Calculated properties

Compound  Space group  Method  Partial DOS of Ta 5d states at EF per eV and Ta atom  Partial DOS of V 3d states at EF per eV and V atom  Partial DOS of Ru 4d states at EF per eV and Ru atom
tetragonal intermetallic Ta2VRu  No. 123  r²SCAN  0.24  0.73  0.26